Computed values

Calculations on the O atom (of those within 4 Å) whose 1s level changes most at an O vacancy holding one H (charge -1; with two electrons trapped on metals) in amorphous In-Ga-Zn oxide (In:Ga:Zn = 2:1:3) with LAK ΔSCF on r2SCAN geometries (remark: not checked against measurements; a learned potential made the glass; without the cell's charged background, about 0.2 eV higher per unit of positive charge; some sites may ionize in a larger cell; some sites include a lasting rearrangement of the glass; most sites are probably less stable than at charge +1) yield a core-level O 1s binding-energy shift (relative to its element's mean in the defect-free film, mean over 6 sites) of -0.27 eV, a core-level O 1s binding-energy shift (relative to its element's mean in the defect-free film, lowest of 6 sites) of -0.94 eV and a core-level O 1s binding-energy shift (relative to its element's mean in the defect-free film, highest of 6 sites) of 0.30 eV.
Calculations on an O atom (neighbours Ga at 1.84 Å (which has 4 O), In at 2.04 Å (6 O), In at 2.13 Å (6 O); 2.95 Å from the defect) at an O vacancy holding one H (charge +1; as H on metal; the missing O was bonded to 1 In and 2 Ga; nearest metals Ga at 1.8 Å, In at 2.2 Å, Ga at 2.9 Å, Ga at 3.4 Å and Ga at 3.6 Å) in a-In–Ga–Zn–O with cation ratio In:Ga:Zn = 2:3:1 with r2SCAN ΔSCF (remark: not checked against measurements; a learned potential made the glass; includes a lasting rearrangement of the glass; without the cell's charged background, about 0.2 eV higher per unit of positive charge) yield a core-level O 1s binding-energy shift (relative to its element's mean in the defect-free film) of -0.30 eV.
With r2SCAN ΔSCF on HSE06 geometries, we obtain for an O atom (bonded to 1 P at 1.61 Å and 1 Si at 1.62 Å with an angle of 143°; bonded to the added P; 4.2 Å into the amorphous SiO2 from the interface) at a Si dangling bond (backed by three O) with P in place of the Si (charge 0; 3.1 Å into the amorphous SiO2 from the interface) in a stack of SiO2 on Si(001) (remark: atoms' shifts narrowly missed their lab check; one small model of the interface) a core-level O 1s binding-energy shift (relative to the same atom without the defect) of 0.08 eV.
Calculations on an O atom (neighbours Ga at 1.87 Å (which has 4 O), Ga at 1.89 Å (4 O), In at 2.11 Å (5 O); 2.23 Å from the defect) at an O vacancy (charge 0; the missing O was bonded to 3 Ga; nearest metals Ga at 1.5 Å, Ga at 1.6 Å, Ga at 2.3 Å, In at 3.1 Å and Ga at 3.4 Å) in amorphous indium-gallium oxide (1:5 In:Ga) with HSE06 ΔSCF on r2SCAN geometries (remark: not checked against measurements; a learned potential made the glass) yield a core-level O 1s binding-energy shift (relative to its element's mean in the defect-free film) of 0.51 eV.
With LAK ΔSCF on r2SCAN geometries, we obtain for an O atom (neighbours Zn at 1.89 Å (which has 4 O), Zn at 1.94 Å (4 O), In at 2.02 Å (6 O); 3.25 Å from the defect) at an O vacancy holding one H (charge -1; as H on metal; the missing O was bonded to 2 In and 1 Ga; nearest metals Ga at 1.7 Å, In at 2.1 Å, Zn at 2.7 Å, In at 3.4 Å and Zn at 3.5 Å) in a-In–Ga–Zn–O with cation ratio In:Ga:Zn = 4:2:3 (remark: not checked against measurements; a learned potential made the glass; it may ionize in a larger cell; metals trap two of the electrons, and in HSE06 such forms are almost never as stable as charge +1; includes a lasting rearrangement of the glass; without the cell's charged background, about 0.2 eV higher per unit of positive charge) a core-level O 1s binding-energy shift (relative to its element's mean in the defect-free film) of -1.28 eV.
With r2SCAN ΔSCF, we obtain for an O atom (neighbours Zn at 1.90 Å (which has 3 O), Ga at 2.02 Å (5 O), Ga at 2.13 Å (5 O), In at 2.19 Å (6 O); 3.63 Å from the defect) at interstitial H (charge -1; as H on metal; nearest metals Ga at 1.6 Å, Ga at 2.4 Å, Zn at 2.4 Å, Ga at 2.8 Å and Zn at 2.9 Å) in a-In–Ga–Zn–O with cation ratio In:Ga:Zn = 1:3:2 (remark: not checked against measurements; a learned potential made the glass; usually not the lowest form at this charge; includes a lasting rearrangement of the glass; without the cell's charged background, about 0.2 eV higher per unit of positive charge) a core-level O 1s binding-energy shift (relative to its element's mean in the defect-free film) of 0.05 eV.
Calculations on an O atom (in a molecule with no bond to the surface; bonded to H and C; accepting 2 H bonds from O, donating an H bond to O) of intact adsorbed MeOH on α-cristobalite SiO$_2$(101) surface with 4.9 single silanol groups per nm² (coverage 0.61 per nm²) with r2SCAN ΔSCF on r2SCAN+rVV10 geometries (remark: not checked against measurements) yield a core-level O 1s binding-energy shift (relative to O bonded to H and C in gaseous MeOH) of 0.02 eV, an initial-state part of the O 1s shift (relative to O bonded to H and C in gaseous MeOH) of 1.36 eV and a final-state (screening) part of the O 1s shift (relative to O bonded to H and C in gaseous MeOH) of -1.34 eV.
Calculations on the mean line of the regular O atoms inside the amorphous SiO2 in a stack of orthorhombic Hf0.5Zr0.5O2(100) on amorphous SiO2 with PBEsol ΔSCF on HSE06 geometries (remark: one small model of the interface; the alloy is an ordered stand-in; includes this model's interface dipole) yield a core-level O 1s binding-energy shift (relative to the mean line inside the orthorhombic Hf0.5Zr0.5O2) of 1.84 eV.
With LAK ΔSCF on r2SCAN geometries, we obtain for an O atom (of a hydroxyl; neighbours Zn at 1.97 Å (which has 4 O), Zn at 2.05 Å (4 O), In at 2.31 Å (5 O); H at 0.986 Å; 0.99 Å from the defect) at interstitial H (charge -1; as a hydroxyl; nearest metals Zn at 2.4 Å, Zn at 2.4 Å, Zn at 2.5 Å, Ga at 2.8 Å and In at 3.0 Å) in a-In–Ga–Zn–O with cation ratio In:Ga:Zn = 1:1:2 (remark: a learned potential made the glass; it may ionize in a larger cell; metals trap two of the electrons, and in HSE06 such forms are almost never as stable as charge +1; without the cell's charged background, about 0.2 eV higher per unit of positive charge) a core-level O 1s binding-energy shift (relative to its element's mean in the defect-free film) of 1.09 eV.
Calculations on an O atom (in OH; bonded to H, and to Si of the surface; donating an H bond to O) of reacted EtCOOH (split into C3H5O (on Ni and Si) and OH (on Si)) on clean (010)-oriented NiSi surface (Pnma convention, b shorter than a and c) (coverage 0.89 per nm²) with PBEsol ΔSCF on r2SCAN+rVV10 geometries (remark: not checked against measurements; the thin slab distorts; the surface is metastable, as it has a lower form; other products may be lower) yield a core-level O 1s binding-energy shift (relative to O bonded to H and C in gaseous EtCOOH, after adding the adsorbate-free surface's work function) of -4.00 eV.
Calculations on an O atom (bonded to Ru, and to Si and Ti of the surface; one of 2 alike) of intact adsorbed RuO4 on bare TiSi$_2$ (001) substrate (C54 phase) (coverage 0.64 per nm²) with r2SCAN ΔSCF on r2SCAN+rVV10 geometries (remark: not checked against measurements; the thin slab distorts; the surface is metastable, as it has a lower form; partly dissociated, with a bond stretched by over 18%; at best metastable, as a reacted form is lower; a bond of the surface opens) yield a core-level O 1s binding-energy shift (relative to O bonded to Ru in gaseous RuO4, after adding the adsorbate-free surface's work function) of -5.28 eV, an initial-state part of the O 1s shift (relative to O bonded to Ru in gaseous RuO4, after adding the adsorbate-free surface's work function) of -2.79 eV and a final-state (screening) part of the O 1s shift (relative to O bonded to Ru in gaseous RuO4, after adding the adsorbate-free surface's work function) of -2.49 eV.
Calculations on an O atom (bonded to 2 Si at 1.64 Å with an angle of 129°; 3.0 Å from the defect's centre; 1.5 Å into the amorphous SiO2 from the Si/SiO2 interface at the channel's upper face) at a Si dangling bond (backed by three Si, a centre of the Pb family) (charge 0; spin moment 1 μB; 0.9 Å into the Si from the Si/SiO2 interface at the channel's upper face) in a stack of HfO$_2$/SiO$_2$/(110) Si heterostructure with PBEsol ΔSCF on HSE06 geometries (remark: atoms' shifts narrowly missed their lab check; one small model of the interface; the mean of any spin-split line) yield a core-level O 1s binding-energy shift (relative to the same atom without the defect) of 0.05 eV.
Calculations on the V$_\text{Zn}$–Hf$_\text{In}$ center in IGZO (P2/m, #10) (Ga and Zn ordered in rows, charge -1, on the In site with 6 O at 2.17 to 2.23 Å, atom: O with 1 Hf at 1.99 Å and 2 In at 2.10 to 2.11 Å, 2.0 Å from the defect) with r2SCAN ΔSCF (remark: such values missed their lab check) yield a core-level O 1s binding-energy shift (relative to the same site in the perfect crystal) of -0.90 eV, a core-level O 1s binding-energy shift (relative to the mean over O's sites in the perfect crystal) of -1.13 eV, an initial-state part of the O 1s shift (relative to the same site in the perfect crystal) of -1.02 eV and a final-state (screening) part of the O 1s shift (relative to the same site in the perfect crystal) of 0.12 eV.
With LAK ΔSCF on r2SCAN geometries, we obtain for an O atom (neighbours Ga at 1.87 Å (which has 3 O), In at 2.14 Å (6 O), In at 2.32 Å (5 O); 3.74 Å from the defect) at an O vacancy holding one H (charge -1; as H on metal; the missing O was bonded to 1 Ga and 2 Zn; nearest metals Zn at 2.0 Å, Zn at 2.0 Å, Ga at 2.1 Å, In at 2.6 Å and Ga at 3.3 Å) in a-In–Ga–Zn–O with cation ratio In:Ga:Zn = 5:1:3 (remark: not checked against measurements; a learned potential made the glass; metals trap two of the electrons, and in HSE06 such forms are almost never as stable as charge +1; without the cell's charged background, about 0.2 eV higher per unit of positive charge) a core-level O 1s binding-energy shift (relative to its element's mean in the defect-free film) of -0.45 eV.
Calculations on the O atom (of those within 4 Å) whose 1s level changes most at an O vacancy holding one H (charge -1; with two electrons trapped on metals) in amorphous gallium-zinc oxide (5:1 Ga:Zn) with HSE06 ΔSCF on r2SCAN geometries (remark: not checked against measurements; a learned potential made the glass; without the cell's charged background, about 0.2 eV higher per unit of positive charge; most sites are probably less stable than at charge +1) yield a core-level O 1s binding-energy shift (relative to its element's mean in the defect-free film, mean over 6 sites) of -0.47 eV, a core-level O 1s binding-energy shift (relative to its element's mean in the defect-free film, lowest of 6 sites) of -1.18 eV and a core-level O 1s binding-energy shift (relative to its element's mean in the defect-free film, highest of 6 sites) of 0.28 eV.
With HSE06 ΔSCF on r2SCAN+rVV10 geometries, we obtain for an O atom (in C2H3O2; bonded to C, and to 2 La of the surface; one of 2 alike) of reacted acetic acid (split into C2H3O2 (on La) and H (on O)) on clean h-La$_2$O$_3$(0001) surface (coverage 0.83 per nm²) (remark: not checked against measurements; other products may be lower; a little less sure, as it converged slowly) a core-level O 1s binding-energy shift (relative to O bonded to C in gaseous AcOH) of -1.88 eV.
With LAK ΔSCF on r2SCAN geometries, we obtain for an O atom (of a hydroxyl; neighbours Zn at 1.97 Å (which has 4 O), Zn at 2.18 Å (4 O), In at 2.20 Å (6 O); H at 0.974 Å; 0.97 Å from the defect) at interstitial H (charge -1; as a hydroxyl; nearest metals Zn at 2.5 Å, Zn at 2.6 Å, In at 2.7 Å, Ga at 3.0 Å and Zn at 3.0 Å) in a-In–Ga–Zn–O with cation ratio In:Ga:Zn = 1:3:6 (remark: a learned potential made the glass; it may ionize in a larger cell; metals trap two of the electrons, and in HSE06 such forms are almost never as stable as charge +1; includes a lasting rearrangement of the glass; without the cell's charged background, about 0.2 eV higher per unit of positive charge) a core-level O 1s binding-energy shift (relative to its element's mean in the defect-free film) of 1.31 eV.
With PBEsol ΔSCF on HSE06 geometries, we obtain for an O atom (bonded to 3 Al at 1.78 to 1.92 Å; 2.0 Å into the amorphous Al2O3 from the interface) in a stack of amorphous Al$_2$O$_3$ layer on a bixbyite-structured In$_2$O$_3$(001) substrate (remark: atoms' shifts narrowly missed their lab check; one small model of the interface; includes this model's interface dipole) a core-level O 1s binding-energy shift (relative to the mean line inside the bixbyite In2O3) of 0.87 eV, an initial-state part of the O 1s shift (relative to the mean line inside the bixbyite In2O3) of -0.39 eV and a final-state (screening) part of the O 1s shift (relative to the mean line inside the bixbyite In2O3) of 1.26 eV.
With HSE06 ΔSCF on r2SCAN geometries, we obtain for a vacancy of Al in α-Al2O3 (R-3c) (charge -3, atom: O with 3 Al at 1.76 to 1.85 Å, 2.1 Å from the defect) (remark: such values missed their lab check) a core-level O 1s binding-energy shift (relative to the perfect crystal) of -2.01 eV.
Calculations on the O$_\text{i}$–H$_\text{i}$ center in monoclinic hafnium oxide (P2$_1$/c, #14) (charge -1, atom: O with 3 Hf at 2.08 to 2.11 Å and 3 O at 2.29 to 2.61 Å, 2.3 Å from the defect) with PBEsol ΔSCF on r2SCAN geometries (remark: such values missed their lab check) yield a core-level O 1s binding-energy shift (relative to the same site in the perfect crystal) of -0.69 eV and a core-level O 1s binding-energy shift (relative to the mean over O's sites in the perfect crystal) of -0.93 eV.
Calculations on an O atom (neighbours Zn at 2.06 Å (which has 5 O), In at 2.15 Å (5 O), In at 2.24 Å (6 O), In at 2.40 Å (5 O); 3.84 Å from the defect) at an O vacancy (charge 0; the missing O was bonded to 4 In; nearest metals In at 1.8 Å, In at 2.0 Å, In at 2.8 Å, In at 2.8 Å and In at 3.7 Å) in amorphous indium-zinc oxide (5:1 In:Zn) with HSE06 ΔSCF on r2SCAN geometries (remark: not checked against measurements; a learned potential made the glass; the structure isn't a minimum in HSE06; it may ionize in a larger cell; includes a lasting rearrangement of the glass) yield a core-level O 1s binding-energy shift (relative to its element's mean in the defect-free film) of -0.19 eV.
With r2SCAN ΔSCF, we obtain for an O atom (neighbours Ga at 1.85 Å (which has 5 O), In at 2.13 Å (5 O), In at 2.20 Å (5 O), In at 2.21 Å (6 O); 2.43 Å from the defect) at interstitial H (charge -1; as H on metal; nearest metals In at 2.0 Å, In at 2.0 Å, In at 2.5 Å, In at 3.0 Å and Zn at 3.1 Å) in a-In–Ga–Zn–O with cation ratio In:Ga:Zn = 10:1:1 (remark: not checked against measurements; a learned potential made the glass; usually not the lowest form at this charge; without the cell's charged background, about 0.2 eV higher per unit of positive charge) a core-level O 1s binding-energy shift (relative to its element's mean in the defect-free film) of -0.05 eV.
With r2SCAN ΔSCF on HSE06 geometries, we obtain for an O atom (bonded to 3 Al at 1.80 to 1.91 Å; 1.9 Å from the defect's centre; 5.2 Å into the amorphous Al2O3 from the interface) at an O vacancy with added 2 F (charge 0; 5.6 Å into the amorphous Al2O3 from the interface) in a stack of amorphous InGaZnO$_4$ with an amorphous Al$_2$O$_3$ overlayer (remark: atoms' shifts narrowly missed their lab check; one small model of the interface) a core-level O 1s binding-energy shift (relative to the same atom without the defect) of 0.59 eV.
With PBEsol ΔSCF on HSE06 geometries, we obtain for an O atom (bonded to 1 Al at 1.82 Å, 1 Ga at 1.90 Å and 1 In at 2.27 Å; bonded to the added Al; 6.5 Å into the amorphous InGaZnO4 from the interface) at Al on Ga's site with added H (charge +1; 6.1 Å into the amorphous InGaZnO4 from the interface) in a stack of amorphous InGaZnO$_4$ with an amorphous HfO$_2$ overlayer (remark: atoms' shifts narrowly missed their lab check; one small model of the interface) a core-level O 1s binding-energy shift (relative to the same atom without the defect) of 0.39 eV, an initial-state part of the O 1s shift (relative to the same atom without the defect) of 0.31 eV and a final-state (screening) part of the O 1s shift (relative to the same atom without the defect) of 0.08 eV.
With LAK ΔSCF on r2SCAN geometries, we obtain for an O atom (neighbours Ga at 1.83 Å (which has 4 O), Ga at 1.84 Å (4 O), Ga at 1.86 Å (4 O); 2.45 Å from the defect) at an O vacancy holding one H (charge +1; as H on metal; the missing O was bonded to 3 Ga; nearest metals Ga at 1.8 Å, Ga at 1.8 Å, Ga at 2.6 Å, Ga at 3.1 Å and Ga at 3.4 Å) in amorphous Ga$_2$O$_3$ (remark: not checked against measurements; a learned potential made the glass; without the cell's charged background, about 0.2 eV higher per unit of positive charge) a core-level O 1s binding-energy shift (relative to its element's mean in the defect-free film) of 0.64 eV.
With HSE06 ΔSCF on r2SCAN geometries, we obtain for the point defect F$_\text{O}$ in alpha-quartz germanium dioxide (P3$_1$21, #152) (charge -1, atom: O with 2 Ge at 1.73 to 1.86 Å, 2.7 Å from the defect) (remark: such values missed their lab check) a core-level O 1s binding-energy shift (relative to the perfect crystal) of -1.67 eV.
With LAK ΔSCF on r2SCAN geometries, we obtain for an O atom (neighbours Ga at 1.85 Å (which has 5 O), Ga at 1.93 Å (4 O), In at 2.09 Å (6 O); 3.81 Å from the defect) at interstitial H (charge -1; as H on metal; nearest metals In at 1.8 Å, Ga at 1.9 Å, Ga at 3.2 Å, In at 3.3 Å and Ga at 3.7 Å) in amorphous indium-gallium oxide (1:2 In:Ga) (remark: not checked against measurements; a learned potential made the glass; usually not the lowest form at this charge; without the cell's charged background, about 0.2 eV higher per unit of positive charge) a core-level O 1s binding-energy shift (relative to its element's mean in the defect-free film) of -0.55 eV.
Calculations on an O atom (neighbours Zn at 1.88 Å (which has 4 O), Zn at 1.93 Å (4 O), In at 2.07 Å (5 O); 3.32 Å from the defect) at an O vacancy (charge 0; the missing O was bonded to 3 In; nearest metals In at 1.8 Å, In at 1.9 Å, In at 2.3 Å, Zn at 3.1 Å and Zn at 3.2 Å) in amorphous In-Zn oxide (In:Zn = 1:5) with LAK ΔSCF on r2SCAN geometries (remark: not checked against measurements; a learned potential made the glass) yield a core-level O 1s binding-energy shift (relative to its element's mean in the defect-free film) of -0.56 eV.
With r2SCAN ΔSCF on r2SCAN+rVV10 geometries, we obtain for an O atom (bonded to C) of intact adsorbed CO on clean NiAl(110) slab (coverage 1.08 per nm²) (remark: not checked against measurements) a core-level O 1s binding-energy shift (relative to O bonded to C in gaseous CO, after adding the adsorbate-free surface's work function) of -5.43 eV, an initial-state part of the O 1s shift (relative to O bonded to C in gaseous CO, after adding the adsorbate-free surface's work function) of -0.43 eV and a final-state (screening) part of the O 1s shift (relative to O bonded to C in gaseous CO, after adding the adsorbate-free surface's work function) of -5.00 eV.
Calculations on the O atom (of those within 4 Å) whose 1s level changes most at an O vacancy (charge 0) in amorphous indium-zinc oxide (1:2 In:Zn) with r2SCAN ΔSCF (remark: not checked against measurements; a learned potential made the glass; some sites may ionize in a larger cell; some sites aren't minima in HSE06; some sites include a lasting rearrangement of the glass) yield a core-level O 1s binding-energy shift (relative to its element's mean in the defect-free film, mean over 8 sites) of -0.11 eV, a core-level O 1s binding-energy shift (relative to its element's mean in the defect-free film, lowest of 8 sites) of -0.67 eV, a core-level O 1s binding-energy shift (relative to its element's mean in the defect-free film, highest of 8 sites) of 0.61 eV and a scatter (1σ) of the core-level O 1s binding-energy shift (over 8 sites) of 0.39 eV.
With PBEsol ΔSCF on r2SCAN geometries, we obtain for an O atom (bonded to 3 Ti at 2.09 to 2.40 Å and 2 Zr at 2.21 to 2.28 Å; 1.4 Å outside the electrode's outer plane that the polarization points away from) in a stack of orthorhombic-phase Hf$_{0.5}$Zr$_{0.5}$O$_2$ with TiN(111) top and bottom electrodes and 5.6 O atoms added per nm² (remark: atoms' shifts narrowly missed their lab check; one small model of the interface; the oxide has a head-to-head domain wall; the shift's zero is unsure by a few tenths of an eV) a core-level O 1s binding-energy shift (relative to the mean line 3 to 5.5 Å from the metal in the orthorhombic Hf0.5Zr0.5O2) of -0.42 eV, an initial-state part of the O 1s shift (relative to the mean line 3 to 5.5 Å from the metal in the orthorhombic Hf0.5Zr0.5O2) of 0.11 eV and a final-state (screening) part of the O 1s shift (relative to the mean line 3 to 5.5 Å from the metal in the orthorhombic Hf0.5Zr0.5O2) of -0.53 eV.
Calculations on an O atom (bonded to 3 Al at 1.77 to 1.93 Å; 3.1 Å from the defect's centre; 3.2 Å into the amorphous Al2O3 from the interface) at an O vacancy with added F (charge +1; 0.9 Å into the amorphous Al2O3 from the interface) in a stack of amorphous Al2O3 on β-Ga2O3(-201) with r2SCAN ΔSCF on HSE06 geometries (remark: atoms' shifts narrowly missed their lab check; one small model of the interface; the glass has partly ordered) yield a core-level O 1s binding-energy shift (relative to the same atom without the defect) of 0.66 eV.